Cs3Cu5O4 (P21/c) / r2SCAN / average Bader volume per Cs atom: 37.7 Å^3 / average Bader volume per Cu atom: 20.5 Å^3 / average Bader volume per O atom: 15.0 Å^3
Y6As2P3Te (C2/m) / r2SCAN / plasma frequency: 3.15 eV / v_F,rms: 7.40 ×10⁵ m/s / ρλ: 37.8 ×10⁻¹⁶ Ω m² / minimum plasma frequency: 2.69 eV / ω_p,max: 3.52 eV / figure of merit ρλ along the optimal transport axis: 31.6 ×10⁻¹⁶ Ω m²
PtGeS (P213) / r2SCAN / V_zz(Ge): 13.2 ×10²¹ V/m² / Ge quadrupolar asymmetry parameter η_Q: 0.00 / magnitude of e²qQ/h at the Ge site: 62.6 MHz / highest NQR transition frequency for Ge: 10.4 MHz / V_zz(S): 0.27 ×10²¹ V/m² / S quadrupolar asymmetry parameter η_Q: 0.00
Ta6CoSn2 (P-62m) / r2SCAN / atomic volume: 17.9 Å³/atom